DFT results

- AgScSnO4 in I-4: r2SCAN (remark: doubtful) hole mass (harmonic mean over directions) 4.501 m_e
- MgAc2O4 in I4/mmm: N12 hole mass (harmonic mean over directions) 1.559 m_e, shear modulus (Hill average) 80.82 GPa, Young's modulus (Hill average) 203.8 GPa, elastic constant C11 255.9 GPa, elastic constant C12 66.35 GPa